Simulation summary

- 4H-SiC, pair made of a vanadium dopant on a Si site and F at an interstitial site, 4H polytype, charge -2, spin 1, on the hexagonal site of Si, about Cs symmetry, nucleus: F with 2 Si at 1.86 Å and 1 V at 1.92 Å, part of the defect, 1.92 Å from the atom with the most spin: DD-PBE0 on HSE06 geometries isotropic part of the fluorine-19 hyperfine coupling -3.11 MHz, ¹⁹F dipolar hyperfine coupling T (A∥ = A_iso + 2T) 5.94 MHz, Voronoi spin population of the atom 0.036 electrons
- zircon (ZrSiO4), pair made of a F dopant on an O site and a F dopant on an O site (F_O–F_O), charge +1, spin 1/2, about C2 symmetry, nucleus: F with 1 Si at 1.66 Å and 2 Zr at 2.32 to 2.51 Å, part of the defect, 2.32 Å from the atom with the most spin, mean of 2 alike: r²SCAN on HSE06 geometries (remark: this charge is never the stable one; in a test radical the isotropic part was over 25% off the all-electron value) isotropic part of the fluorine-19 hyperfine coupling 48.9 MHz, ¹⁹F dipolar hyperfine coupling T (A∥ = A_iso + 2T) 13.5 MHz
- wurtzite GaN (P6_3mc), pair made of a Mn dopant on a Ga site and F at an interstitial site (Mn_Ga–F_i), charge 0, spin 3/2, about Cs symmetry, nucleus: F with 1 Mn at 1.82 Å and 2 Ga at 2.04 Å, part of the defect, 1.82 Å from the atom with the most spin: HSE06 (remark: in a test radical the isotropic part was over 25% off the all-electron value) isotropic part of the fluorine-19 hyperfine coupling 14.4 MHz, ¹⁹F dipolar hyperfine coupling T (A∥ = A_iso + 2T) -10.7 MHz
- baddeleyite (ZrO2), pair made of a C dopant on an O site and a F dopant on an O site (C_O–F_O), charge 0, spin 1/2, on the O site with 4 Zr at a mean 2.21 Å and the O site with 3 Zr at a mean 2.09 Å, about C1 symmetry, nucleus: F with 3 Zr at 2.12 to 2.35 Å, part of the defect, 2.64 Å from the atom with the most spin: DD-PBE0 on HSE06 geometries (remark: this charge is never the stable one) isotropic part of the fluorine-19 hyperfine coupling -9.89 MHz, ¹⁹F dipolar hyperfine coupling T (A∥ = A_iso + 2T) 4.36 MHz, Voronoi spin population of the atom 0.001 electrons